Within PET-OMat-S (machine-learned potential), HfThCl₈ (I-4m2, no. 119) is found to have a formation energy of -2.12 eV/atom. Within LDA, NaPdO₆Br (P312, no. 149) is found to have a bulk modulus of 76 GPa.